DFT results

Formula  Symmetry  Method  Cell volume per atom [Å3/atom]
orthorhombic FeCe2O5  No. 62  r2SCAN  14.3
O3-type CoNaO2  -  r2SCAN+U  9.3